First-principles data

GGA-PBEsol gives a neutral Ga vacancy defect (Vac_Ga) (site 3 of 6) in As4Ga6InP3 [P1] (28-atom cell) a calculated widest gap near the Fermi level of 0.593 eV and a calculated gap between filled and empty levels of 0.000 eV. HSE predicts that a substitutional Y impurity at the Sr site (Y_Sr) (6-fold site) in MoO5Sr2 [C2/m] (1 in 8) has a calculated widest gap near the Fermi level of 2.146 eV, a calculated gap between filled and empty levels of 1.905 eV, a net spin moment of the cell of 1 μB and a largest spin moment on one atom of 0.460 μB. HSE predicts that a neutral P interstitial (P_i) in Al3As2P [I-4m2] (30-atom cell) has a calculated widest gap near the Fermi level of 0.676 eV, a calculated gap between filled and empty levels of 0.477 eV, a net spin moment of the cell of 1 μB and a largest spin moment on one atom of 0.207 μB. HSE predicts that Cd substituting for Ga (next to 3 As and 1 P) in Ga2Al5P5As2 [Cm] (16.7% Cd) has a calculated widest gap near the Fermi level of 1.536 eV and a calculated gap between filled and empty levels of 0.000 eV. r2SCANh predicts that a substitutional B impurity at the Si site (B_Si) (site 5 of 5) in N8Si5Sn [Pm] (1 in 10) has a calculated widest gap near the Fermi level of 2.652 eV, a calculated gap between filled and empty levels of 1.026 eV, a net spin moment of the cell of 1 μB and a largest spin moment on one atom of 0.547 μB. rev-vdW-DF2 gives Cd5HgSSe5 [R3] a calculated widest gap near the Fermi level of 0.217 eV and a calculated gap between filled and empty levels of 0.217 eV. OFR2 predicts that a substitutional Cs impurity at the K site (Cs_K) (site 2 of 2) in Cl6K2NaSb [R3] (1 in 8) has a calculated widest gap near the Fermi level of 3.302 eV and a calculated gap between filled and empty levels of 3.302 eV. RS-DDH predicts that a substitutional vanadium impurity at the Si site in O5SiW [C2/c] (1 in 4) (remark: doubtful: the moment doesn't fit the electron count, so bands are partly filled on this k-mesh) has a calculated widest gap near the Fermi level of 3.201 eV, a calculated gap between filled and empty levels of 0.000 eV, a net spin moment of the cell of 0.500 μB and a largest spin moment on one atom of 0.148 μB.